At the PET-OMat-S (machine-learned potential) level, Sn2Co2CuAg3 (P-4m2, no. 115) shows a volume of 16 Å³ per atom.

At the DFT (PBE) level, Ti2SrBaO6 (Amm2, no. 38) (+1.5% equibiaxial strain in (001)) shows a volume of 13 Å³ per atom.

At the DFT (PBE) level, YMnAl3 (Pnma) shows a volume of 18 Å³ per atom.

According to MACE-MPA-0 (machine-learned potential), Sb2TlP3 (P-6m2) has a volume of 29 Å³ per atom.